Calculated properties

crystal  symmetry  functional  result
tetragonal HfGeTe  No. 129  PBEsol+SOC  electronic density of states near the Fermi level (within about 0.2 eV) 0.207 states/eV per atom
cubic NiIn<sub>2</sub>  No. 225  DFT-PBEsol  atomic volume 19.2 Å³/atom